First-principles data

Calculations on RbPbPS4 (Pnma, orthorhombic) with HSE yield a computed band gap of 3.24 eV.
Calculations on scandium aluminate perovskite with HSE yield a computed band gap of 6.57 eV.
With HSE, we obtain for CdPt3O6 (Cmmm, orthorhombic) a computed band gap of 1.21 eV.
With r2SCAN+U+rVV10, we obtain for TlAgCrCl6 (C2, monoclinic) a computed band gap of 0.34 eV.